When scission of surface-bound CHCCHCC into surface-bound CCHCC and CH on Ru(0001) is calculated with harmonic transition-state theory on optB88-vdW//rev-vdW-DF2 (remark: the same calculation in rev-vdW-DF2 missed its lab check on barriers), the log10 of the forward rate constant in s⁻¹ at 200 °C is 0.6, the log10 of the forward rate constant in s⁻¹ at 300 °C is 2.9, the log10 of the forward rate constant in s⁻¹ at 400 °C is 4.4 and the log10(k_rev/s⁻¹) at 300 °C, per site at unit coverages is 2.8.

We ran harmonic transition-state theory on optB88-vdW//rev-vdW-DF2 on the reaction NH2NH* → NH2* + NH* on Rh(211) (remark: the same calculation in rev-vdW-DF2 missed its lab check on barriers) and found that its log10 of the forward rate constant in s⁻¹ at 200 °C is 8.4, its log10 of the forward rate constant in s⁻¹ at 300 °C is 9.3, its log10 of the forward rate constant in s⁻¹ at 400 °C is 10.0 and its log10(k_rev/s⁻¹) at 300 °C, per site at unit coverages is -5.4.

We ran harmonic transition-state theory on optB88-vdW//rev-vdW-DF2 on the reaction CH3OH* → CH2OH* + H* on Ir(211) (remark: the same calculation in rev-vdW-DF2 missed its lab check on barriers) and found that its log10 of the forward rate constant in s⁻¹ at 200 °C is 7.7, its log10 of the forward rate constant in s⁻¹ at 300 °C is 8.5, its log10 of the forward rate constant in s⁻¹ at 400 °C is 9.1, its log10(k_rev/s⁻¹) at 300 °C, per site at unit coverages is 2.3 and its log10 of the reaction probability per gas-surface collision at 300 °C is -0.3.

When PO(ad) → O(ad) + P(ad) on IrSi(011) (Si termination, b < a < c) is calculated with harmonic transition-state theory on RPBE//rev-vdW-DF2, the log10 of the forward rate constant in s⁻¹ at 200 °C is 0.0, the log10 of the forward rate constant in s⁻¹ at 300 °C is 2.3, the log10 of the forward rate constant in s⁻¹ at 400 °C is 4.0 and the log10(k_rev/s⁻¹) at 300 °C, per site at unit coverages is 12.4.

We ran harmonic transition-state theory on RPBE//rev-vdW-DF2 on the bond scission of adsorbed SiClCH₃ that gives CH₃* and SiCl* on Si-terminated WSi₂(112) with the tetragonal crystal structure (remark: the surface itself rearranges; a much lower path may exist) and found that its log10 of the forward rate constant in s⁻¹ at 200 °C is -1.2, its log10 of the forward rate constant in s⁻¹ at 300 °C is 1.2, its log10 of the forward rate constant in s⁻¹ at 400 °C is 2.9 and its log10(k_rev/s⁻¹) at 300 °C, per site at unit coverages is -1.1.

We ran harmonic transition-state theory on optB88-vdW//rev-vdW-DF2 on the elementary step *Al(N(CH₃)₂)Cl → *Al(N(CH₃)₂) + *Cl on the Al termination of γ-TiAl(110) (remark: the same calculation in rev-vdW-DF2 missed its lab check on barriers) and found that its log10 of the forward rate constant in s⁻¹ at 200 °C is 3.9, its log10 of the forward rate constant in s⁻¹ at 300 °C is 5.4, its log10 of the forward rate constant in s⁻¹ at 400 °C is 6.5 and its log10(k_rev/s⁻¹) at 300 °C, per site at unit coverages is 12.7.

We ran harmonic transition-state theory on r²SCAN+rVV10//rev-vdW-DF2 on the reaction Ti(N(CH3)2)* → Ti(CH3NCH2)* + H* on Si-terminated C49-TiSi2(021) (axes a < c < b) (remark: the same calculation in rev-vdW-DF2 missed its lab check on barriers; the barrier may be too low, as DFT didn't follow the whole path) and found that its log10 of the forward rate constant in s⁻¹ at 200 °C is 2.6, its log10 of the forward rate constant in s⁻¹ at 300 °C is 4.3, its log10 of the forward rate constant in s⁻¹ at 400 °C is 5.5 and its log10(k_rev/s⁻¹) at 300 °C, per site at unit coverages is 5.3.

When the reaction Al(CH3)I2* → AlI2* + CH3* on Mo(111) is calculated with harmonic transition-state theory on optB88-vdW//rev-vdW-DF2 (remark: the same calculation in rev-vdW-DF2 missed its lab check on barriers), the log10 of the forward rate constant in s⁻¹ at 200 °C is 7.0, the log10 of the forward rate constant in s⁻¹ at 300 °C is 8.0, the log10 of the forward rate constant in s⁻¹ at 400 °C is 8.6, the log10(k_rev/s⁻¹) at 300 °C, per site at unit coverages is 8.1 and the log10 of the reaction probability per gas-surface collision at 300 °C is 0.0.

When *Mo(NH₃)F → *MoF + *NH₃ on β-Mo₂N(001) (Mo/N-terminated) is calculated with harmonic transition-state theory on optB88-vdW//rev-vdW-DF2 (remark: the same calculation in rev-vdW-DF2 missed its lab check on barriers), the log10 of the forward rate constant in s⁻¹ at 200 °C is 9.9, the log10 of the forward rate constant in s⁻¹ at 300 °C is 10.3 and the log10 of the forward rate constant in s⁻¹ at 400 °C is 10.7.

When the surface step Al(CH₃)₂Cl* + TaBr₅* → Al(CH₃)₂BrCl* + TaBr₄* on the aluminum-terminated (110) face of Al₃Ta is calculated with harmonic transition-state theory on RPBE//rev-vdW-DF2 (remark: further bonds break past the saddle), the 200 °C forward rate constant per site at unit coverages, log10(k/s⁻¹) is 0.8, the 300 °C forward rate constant per site at unit coverages, log10(k/s⁻¹) is 2.8, the 400 °C forward rate constant per site at unit coverages, log10(k/s⁻¹) is 4.2 and the log10(k_rev/s⁻¹) at 300 °C, per site at unit coverages is -7.6.

We ran harmonic transition-state theory on RPBE//rev-vdW-DF2 on Cl atom transfer from adsorbed SiClI₂ to the Si-terminated CoSi₂(111) surface, leaving SiI₂* and found that its log10 of the forward rate constant in s⁻¹ at 200 °C is 9.4, its log10 of the forward rate constant in s⁻¹ at 300 °C is 10.0, its log10 of the forward rate constant in s⁻¹ at 400 °C is 10.4 and its log10(k_rev/s⁻¹) at 300 °C, per site at unit coverages is 9.7.

We ran harmonic transition-state theory on optB88-vdW//rev-vdW-DF2 on the reaction CH3C(CH2)C(CH3)CH3* → dmbd* + H* on Ru/Si-terminated CsCl-type RuSi(110) (dmbd: 2,3-dimethylbutadiene) (remark: the same calculation in rev-vdW-DF2 missed its lab check on barriers) and found that its log10 of the forward rate constant in s⁻¹ at 200 °C is 7.4, its log10 of the forward rate constant in s⁻¹ at 300 °C is 8.4, its log10 of the forward rate constant in s⁻¹ at 400 °C is 9.2 and its log10(k_rev/s⁻¹) at 300 °C, per site at unit coverages is 8.2.